DFT results

Within optB86b-vdW, a (10$\bar{1}$0)-oriented surface of Sn$_2$PbS$_3$ in P$\bar{3}$m1, no. 164 (14.5-Å-thick slab) is found to have an electron affinity (EA) of 4.23 eV.
Within revPBE, the (100) surface of Mg2CdO3 in C2/m (6.6 Å film) is found to have a valence band maximum below the vacuum level of 4.41 eV.
Neutral antisite silicon on the germanium sublattice (SiGe) (3-fold site) in SnSi$_5$C$_4$Ge$_2$ in P3m1, no. 156 (calculated in a cell of 36 atoms) was studied in PBE+D3(BJ), where its D(E) averaged from about 0.4 eV below to about 0.4 eV above E$_F$ equals 0.163 states/eV per atom.
Within DFT (LDA), a (110)-oriented surface of MnFeAl$_2$ in P4/mmm, no. 123 (8.1-Å-thick slab) is found to have a D(E) averaged from about 0.2 eV below to about 0.2 eV above E$_F$ of 1.000 states/eV per atom, a spin polarisation near the Fermi level of -51.77 % and a largest on-site spin moment of 2.622 Bohr magnetons.
Within r²SCAN+rVV10, a sheet of WMoTe4 in Pmn21 (1 layer) is found to have an E$_{vac}$ − E$_F$ of 4.66 eV.
Experimentally, AlP (F-43m) has a band gap of 2.45 eV (300 K). Within DFT-PBE, B3 AlP is found to have a calculated band-gap energy of 1.62 eV.
AlGaN2 in P3m1 was studied in DFT-PBEsol, where its unit cell dimension a equals 3.147 Å, its lattice parameter c equals 10.18 Å, its mass density equals 4.744 g/cm³, its mean NN distance equals 1.911 Å and its shortest nearest-neighbor distance equals 1.898 Å.
Al substituting for Mo in 2H-MoSe2 in P63/mmc (under +3% of biaxial strain in the (0001) plane, 1 in 8) was studied in PBE+D3(BJ), where its unit cell dimension a equals 3.377 Å, its lattice parameter c equals 12.51 Å, its ⟨d$_{NN}$⟩ (dopant site, 6-fold coordination) equals 2.552 Å and its relative change in mean atomic volume equals -0.525 %.
Within DFT-HSE06, the (11-20) surface of PbSnSTe in R3m (8.6 Å film) is found to have an electron affinity (EA) of 3.45 eV.
Within HSE06@PBE, a (010)-oriented surface of Ga$_4$PAsSb$_2$ in Cm, no. 8 (10.3-Å-thick slab) is found to have a calculated minimum direct band gap of 1.360 eV.
Within DFT-PBEsol, a (001) film of CaAg (about 14 Å thick, with Ga for the outermost Ag) is found to have a mean NN distance of 2.912 Å, a height difference Δz between the highest and lowest atoms of 11.52 Å and a shortest interatomic distance between a substituted site and the remainder of the film of 2.638 Å.
Bi$_2$S$_2$Se in P2/m, no. 10 was studied in optB88-vdW, where its hole eff. mass (directional harmonic avg.) equals 0.177 mₑ.
The (100) surface of PtPdSi2 in Pmn21 (7.1 Å film) was studied in DFT (LDA), where its D(E) averaged from about 0.2 eV below to about 0.2 eV above E$_F$ equals 0.383 states/eV per atom.
Within r²SCAN+SOC, a film with its surfaces parallel to the (111) planes of ThTl$_3$ (thickness of about 11 Å, with substitution of the outermost Th by La) is found to have a calculated band-gap energy of 0.00 eV.
Within DFT-PBEsol, a cadmium-for-magnesium substitution (CdMg) (site 2 of 2) in SrCaMg$_4$ in P6$_3$mc, no. 186 (doped with 4.17% cadmium) is found to have a D(E) averaged from about 0.4 eV below to about 0.4 eV above E$_F$ of 0.693 states/eV per atom.
In the lab, LiNbO3 (R3c) shows an electron affinity of 1.5 eV. Within DFT-PBE, a (0001)-oriented surface of ilmenite-type LiNbO$_3$ (14.2-Å-thick slab) is found to have an electron affinity (EA) of 2.93 eV.